DFT results

formula; symmetry; case; method; remark; result
cubic Au2 In1; Fd-3m, no. 227; -; HISS; doubtful; DOS within ~0.2 eV of E_F 0.311 states/eV per atom
cubic MgTiF6 (magnesium hexafluorotitanate); Fm-3m, no. 225; lattice fixed to that of MgHfF6; r²SCAN; -; calculated lowest direct band-gap energy E_dir 4.939 eV
BeZn4SSe4; R3m; -; GGA-PBEsol; -; "lowest Γ-point phonon frequency excluding acoustic modes (imaginary reported as negative) 39.83 cm^-1; relative permittivity ε_r (electronic contribution, averaged over directions) 6.845; directionally averaged long-wavelength refractive index 2.616; Δn (n_e − n_o) 0.006"
trigonal Al2 As1 Ga1 P2; P3m1, no. 156; -; GW (G0W0 from HSE06); -; calculated E_gap 2.27 eV